First-principles data

| Crystal | Symmetry | System | Method | Calculated electronic band gap [eV] |
|---|---|---|---|---|
| Ba3Au | Cmcm, #63 | (1 1 0) face, 8.4-Å-thick slab | HSE06 | 0.00 |
| HfTiTaFe | Fmmm, #69 | - | r2SCAN | 0.00 |
| Sr2SI2 | C2/m, #12 | - | LDA | 2.87 |
| Al3B2P4As | Cm, #8 | (0 1 0) face, 5.3-Å-thick slab | HISS+SOC | 0.84 |
| MnPt6Ni5 | P2/m, #10 | - | HSE06 | 0.00 |
| Ti6CSb2 | Fm-3m, #225 | (1 1 1) face, 14.3-Å-thick slab | r2SCAN | 0.00 |
| Tl2Cu2SnSe4 | Fmm2, #42 | (1 1 0) face, 12.0-Å-thick slab | HISS | 1.57 |
| NbAuAl | P-6m2, #187 | (11-20) face, 6.6-Å-thick slab | HSE06 | 0.00 |
| ZrTa8Nb2 | - | (001) thin film, thickness ≈ 7 Å, indices referred to the ordered cell, Hf substituted for the outermost Ta | HISS | 0.00 |
| MnGaGe | I4/mmm | (100) surface, 7.8 Å film | HSE06 | 0.00 |
| MnPd4Cu4 | I4/mmm, #139 | (1 0 0) face, 7.9-Å-thick slab | HSE06 | 0.00 |
| Rb2NiBr5 | I4mm, #107 | - | PBEsol | 0.19 |